Calculated properties

ωB97M-V/C-PCM//B3LYP-D4 gives the aqueous scission of the silicon–nitrogen bond in Si(CH3)(OH)2-NHSiH3 (a molecular model for SiCN) by H3PO4 in the presence of H3O⁺ (3 more waters included explicitly, 1 mol dm⁻³ etchant with its components already associated, proceeds associatively) (remark: this method missed its lab check; the change with temperature is unreliable; ωB97M-V's Si-N barriers are far below those from measured etch rates) a common logarithm of the transition-state theory (TST) rate per bond per second with 1 molar pre-associated etchant at 80 °C of 3.8 and a common logarithm of the transition-state theory (TST) rate per bond per second with 1 molar pre-associated etchant at 160 °C of 3.3.
LC-ωPBE-D3(BJ)/SMD//B3LYP-D4 predicts that the aqueous cleavage of the W-O bond of WO2(OH)-OWO2OH (a cluster model of WO3) by acid hydrolysis with H3O⁺ (6 further explicit waters, etchant at 1 mol/L, hydrolysis) (remark: this method missed its lab check; the change with temperature is unreliable; the metal has fewer neighbors than in many solids, so may react far more easily than its film; the metal may hold too few waters; ωB97M-V's barriers on metals are below measured ones; forms with a further bridge, which can be much lower, were left out) has a per-bond log10 TST rate (rate in s⁻¹) for 1 M etchant at T = 80 °C of 5.1 and a per-bond log10 TST rate (rate in s⁻¹) for 1 M etchant at T = 160 °C of 6.5.
LC-ωPBE-D3(BJ)/SMD//B3LYP-D4 predicts that the aqueous-phase reaction of HF2⁻ with SiH2(SiH3)-SiH3 (Si cluster model) that breaks the Si-Si bond (2 extra explicit H2O, [etchant] = 1 M, associative pathway) (remark: this method missed its lab check; the change with temperature is unreliable) has a per-bond log10 TST rate (rate in s⁻¹) for 1 M etchant at T = 80 °C of -5.5.
PBE0-D3(BJ)/SMD//B3LYP-D4 gives the breaking of the Si-N bond of Si(SiH3)3-NHSiH3 by OH⁻ in water (silicon-rich nitride cluster model) (3 extra explicit H2O, [etchant] = 1 M, associative pathway) (remark: this method missed its lab check; the change with temperature is unreliable; ωB97M-V's Si-N barriers are far below those from measured etch rates) a per-bond log10 TST rate (rate in s⁻¹) for 1 M etchant at T = 80 °C of 1.5.
LC-ωPBE-D3(BJ)/SMD//B3LYP-D4 gives H3PO4-mediated Al–N bond scission in the AlN model cluster AlCl2(H2O)-NHAl(OH)2(H2O) in water (3 additional explicit water molecules, 1 M etchant, pathway in which the metal first binds the incoming group) (remark: this method missed its lab check; the change with temperature is unreliable; the metal has fewer neighbors than in many solids, so may react far more easily than its film; the metal may hold too few waters; ωB97M-V's barriers on metals are below measured ones; forms with a further bridge, which can be much lower, were left out) a per-bond log10 TST rate (rate in s⁻¹) for 1 M etchant at T = 80 °C of 4.1 and a per-bond log10 TST rate (rate in s⁻¹) for 1 M etchant at T = 160 °C of 5.9.
PBE0-D3(BJ)/SMD//B3LYP-D4 gives the aqueous oxidation of the Ge-Ge bond of Ge(OH)2F-GeH3 (a cluster model of germanium) by HO2⁻ (3 further explicit waters, etchant at 1 mol/L, multistep oxidation) (remark: this method missed its lab check; the change with temperature is unreliable; ωB97M-V's barriers for Ge and SiGe are far above those from measured etch rates) a per-bond log10 TST rate (rate in s⁻¹) for 1 M etchant at T = 80 °C of 3.7.
ωB97M-V/C-PCM//B3LYP-D4 predicts that H3PO4-mediated Ga–N bond scission in the GaN model cluster Ga(NH2)2(NH3)-NHGa(NH2)2(NH3) in water (3 additional explicit water molecules, 1 M etchant, pathway in which the metal first binds the incoming group) (remark: this method missed its lab check; the change with temperature is unreliable; the metal has fewer neighbors than in many solids, so may react far more easily than its film; the metal may hold too few waters; ωB97M-V's barriers on metals are below measured ones; forms with a further bridge, which can be much lower, were left out) has a per-bond log10 TST rate (rate in s⁻¹) for 1 M etchant at T = 80 °C of 7.1 and a per-bond log10 TST rate (rate in s⁻¹) for 1 M etchant at T = 160 °C of 8.3.
ωB97M-V/SMD//B3LYP-D4 gives the aqueous oxidation of the Ge-Ge bond of GeH2(GeH3)-GeH3 (a cluster model of germanium) by peracetic acid (3 further explicit waters, etchant at 1 mol/L, one-step oxidation) (remark: this method missed its lab check; probably too high, as this functional overestimates saddles with a long O-O bond; ωB97M-V's barriers for Ge and SiGe are far above those from measured etch rates) a per-bond log10 TST rate (rate in s⁻¹) for 1 M etchant at T = 25 °C of -12.9 and a log k2 (Eyring, per bond, k2 in M⁻¹ s⁻¹, 25 °C, infinite dilution) of -12.9.